First-principles data

[harmonic transition-state theory on rev-vdW-DF2] reaction (EtCp)* → cyclo[C(CHCH3)CHCHCHCH]* + H* on Si-terminated CoSi2(111) (remark: this method missed its lab check on barriers; the barrier may be too low, as DFT didn't follow the whole path): log10 of the forward rate constant in s⁻¹ (200 °C) = 4.2, log10 of the forward rate constant in s⁻¹ (300 °C) = 5.7, log10 of the forward rate constant in s⁻¹ (400 °C) = 6.7, log10 of the backward rate constant in s⁻¹ (300 °C, per site at unit coverages) = 4.6
[harmonic transition-state theory on rev-vdW-DF2] CCCC* → 2 C2* on Si-terminated Mo3Si(110) (remark: this method missed its lab check on barriers): log10 of the forward rate constant in s⁻¹ (200 °C) = 2.7, log10 of the forward rate constant in s⁻¹ (300 °C) = 4.6, log10 of the forward rate constant in s⁻¹ (400 °C) = 5.9, log10 of the backward rate constant in s⁻¹ (300 °C, per site at unit coverages) = 3.0
[harmonic transition-state theory on rev-vdW-DF2] reaction Ru(C2H5)Cp(CO)2* + H* → RuCp(CO)2* + C2H6* on Ru(10-15) (remark: this method missed its lab check on barriers; a much lower path may exist): log10 of the forward rate constant in s⁻¹ (200 °C, per site at unit coverages) = -10.5, log10 of the forward rate constant in s⁻¹ (300 °C, per site at unit coverages) = -6.2, log10 of the forward rate constant in s⁻¹ (400 °C, per site at unit coverages) = -3.3, log10 of the backward rate constant in s⁻¹ (300 °C, per site at unit coverages) = -20.5
[harmonic transition-state theory on optB88-vdW//rev-vdW-DF2] loss of one H atom from adsorbed Ti(C2H5)F3 to the surface, forming Ti(C2H4)F3* and H*, on Al-terminated Al3Ti(110) (remark: the same calculation in rev-vdW-DF2 missed its lab check on barriers; the barrier may be too low, as DFT didn't follow the whole path): log10 of the forward rate constant in s⁻¹ (200 °C) = 6.0, log10 of the forward rate constant in s⁻¹ (300 °C) = 7.2, log10 of the forward rate constant in s⁻¹ (400 °C) = 8.1, log10 of the backward rate constant in s⁻¹ (300 °C, per site at unit coverages) = 10.5
[harmonic transition-state theory on r2SCAN+rVV10//rev-vdW-DF2] reaction Mo((CH3)3CN)* → MoN* + CH3C(CH3)CH3* on Mo/N-terminated β-Mo2N(001) (remark: the same calculation in rev-vdW-DF2 missed its lab check on barriers; the program warned about an electronic state; the barrier may be too low, as DFT didn't follow the whole path): log10 of the forward rate constant in s⁻¹ (200 °C) = -3.7, log10 of the forward rate constant in s⁻¹ (300 °C) = -0.7, log10 of the forward rate constant in s⁻¹ (400 °C) = 1.4
[harmonic transition-state theory on rev-vdW-DF2] loss of one Cl atom from adsorbed SiCl2CH3 to the surface, forming SiClCH3* and Cl*, on Si-terminated TaSi2(10-12) (remark: this method missed its lab check on barriers): log10 of the forward rate constant in s⁻¹ (200 °C) = 10.7, log10 of the forward rate constant in s⁻¹ (300 °C) = 11.0, log10 of the forward rate constant in s⁻¹ (400 °C) = 11.2, log10 of the backward rate constant in s⁻¹ (300 °C, per site at unit coverages) = 8.5
[harmonic transition-state theory on RPBE//rev-vdW-DF2] CH2C(O)CC(CH)O(a) → CH2C(O)CC(C)O(a) + H(a) on the Mo(110) facet: log10 of the forward rate constant in s⁻¹ (200 °C) = 5.0, log10 of the forward rate constant in s⁻¹ (300 °C) = 6.3, log10 of the forward rate constant in s⁻¹ (400 °C) = 7.3, log10 of the backward rate constant in s⁻¹ (300 °C, per site at unit coverages) = 2.8
[harmonic transition-state theory on r2SCAN+rVV10//rev-vdW-DF2] surface reaction IrF6_ads → IrF5_ads + F_ads on Ir(111) with 3.9 × 10¹⁴ cm⁻² of preadsorbed NH, surface cell area 1.03 nm² (remark: the same calculation in rev-vdW-DF2 missed its lab check on clean surfaces' barriers; the layer has a lower arrangement that the search missed; the barrier may be far too high, as the path may not begin at the reactant's lowest pose; the search may have missed a lower arrangement of the layer; may be too fast, as any rise to the separated fragments isn't counted): log10 of the forward rate constant in s⁻¹ (200 °C) = 7.7, log10 of the forward rate constant in s⁻¹ (300 °C) = 8.5, log10 of the forward rate constant in s⁻¹ (400 °C) = 9.0, log10 of the reaction probability per collision from the gas (300 °C, if the layer doesn't block it) = 0.0
[harmonic transition-state theory on RPBE//rev-vdW-DF2] surface reaction NH3* + F* ⟶ NH2* + HF* on the Cu(111) slab: log10 of the forward rate constant in s⁻¹ (200 °C, per site at unit coverages) = 6.2, log10 of the forward rate constant in s⁻¹ (300 °C, per site at unit coverages) = 7.2, log10 of the forward rate constant in s⁻¹ (400 °C, per site at unit coverages) = 8.0, log10 of the backward rate constant in s⁻¹ (300 °C, per site at unit coverages) = 10.9
[harmonic transition-state theory on rev-vdW-DF2] the reaction C2H5* → CH3* + CH2* on Si-terminated PtSi(011) (axes b < a < c) (remark: this method missed its lab check on barriers): log10 of the forward rate constant in s⁻¹ (200 °C) = -13.9, log10 of the forward rate constant in s⁻¹ (300 °C) = -9.2, log10 of the forward rate constant in s⁻¹ (400 °C) = -5.9, log10 of the backward rate constant in s⁻¹ (300 °C, per site at unit coverages) = -6.9
[harmonic transition-state theory on rev-vdW-DF2] loss of one H atom from adsorbed SiHF to the surface, forming SiF* and H*, on Si-terminated NiSi2(111) (remark: this method missed its lab check on barriers): log10 of the forward rate constant in s⁻¹ (200 °C) = 9.2, log10 of the forward rate constant in s⁻¹ (300 °C) = 9.9, log10 of the forward rate constant in s⁻¹ (400 °C) = 10.4, log10 of the backward rate constant in s⁻¹ (300 °C, per site at unit coverages) = 10.3
[harmonic transition-state theory on optB88-vdW//rev-vdW-DF2] loss of one H atom from adsorbed Si3H8 to the surface, forming SiH3SiH2SiH2* and H*, on Si-terminated TiSi2 (C54) (111) (remark: the same calculation in rev-vdW-DF2 missed its lab check on barriers; it probably has a faster way to split): log10 of the forward rate constant in s⁻¹ (200 °C) = 10.1, log10 of the forward rate constant in s⁻¹ (300 °C) = 10.6, log10 of the forward rate constant in s⁻¹ (400 °C) = 10.9, log10 of the backward rate constant in s⁻¹ (300 °C, per site at unit coverages) = 8.0, log10 of the reaction probability per collision from the gas (300 °C) = -1.4
[harmonic transition-state theory on optB88-vdW//rev-vdW-DF2] MoCl4_ads → MoCl3_ads + Cl_ads on silicon-terminated tetragonal MoSi2(112) (remark: the same calculation in rev-vdW-DF2 missed its lab check on barriers; the barrier may be too low, as DFT didn't follow the whole path; it probably has a faster way to split): log10 of the forward rate constant in s⁻¹ (200 °C) = 12.4, log10 of the forward rate constant in s⁻¹ (300 °C) = 12.4, log10 of the forward rate constant in s⁻¹ (400 °C) = 12.5, log10 of the backward rate constant in s⁻¹ (300 °C, per site at unit coverages) = -4.9, log10 of the reaction probability per collision from the gas (300 °C) = 0.0
[harmonic transition-state theory on rev-vdW-DF2] reaction Ni(tmeda)Cl2* → Ni(CH3N(CH2)CH2CH2N(CH3)CH3)Cl2* + H* on Al/Ni-terminated NiAl(110), tmeda: tetramethylethylenediamine (remark: this method missed its lab check on barriers; the barrier may be too low, as DFT didn't follow the whole path): log10 of the forward rate constant in s⁻¹ (200 °C) = -0.1, log10 of the forward rate constant in s⁻¹ (300 °C) = 2.1, log10 of the forward rate constant in s⁻¹ (400 °C) = 3.7, log10 of the backward rate constant in s⁻¹ (300 °C, per site at unit coverages) = -1.2, log10 of the reaction probability per collision from the gas (300 °C) = -0.9
[harmonic transition-state theory on rev-vdW-DF2] breakup of surface-bound SiCl2 into an adsorbed SiCl fragment and one chlorine adatom on the scandium/silicon-terminated (010) face of ScSi (c the shortest axis, b the longest) (remark: this method missed its lab check on barriers; the barrier may be far too high, as the path may not begin at the reactant's lowest pose; only an estimate, as no saddle converged): log10 of the forward rate constant in s⁻¹ (200 °C) = 5.7, log10 of the forward rate constant in s⁻¹ (300 °C) = 6.9, log10 of the forward rate constant in s⁻¹ (400 °C) = 7.8, log10 of the reaction probability per collision from the gas (300 °C) = 0.0
[harmonic transition-state theory on optB88-vdW//rev-vdW-DF2] Rh(C2H5)F5* → RhF5* + C2H5* on Rh(111) (remark: the same calculation in rev-vdW-DF2 missed its lab check on barriers; a much lower path may exist): log10 of the forward rate constant in s⁻¹ (200 °C) = -1.5, log10 of the forward rate constant in s⁻¹ (300 °C) = 0.9, log10 of the forward rate constant in s⁻¹ (400 °C) = 2.6, log10 of the backward rate constant in s⁻¹ (300 °C, per site at unit coverages) = -2.3